Simulation summary

* B2 nickel monoaluminide, copper dopant on an aluminum site, 1 of 16 replaced: DFT (r2SCAN) lattice parameter a 2.858 Å, avg. dopant–NN distance (8 neighbors) 2.501 Å, relative change in volume per atom -0.557 %
* sodium hexachloropalladate(IV) [#148]: HSE06+D3 calculated electronic band gap 2.75 eV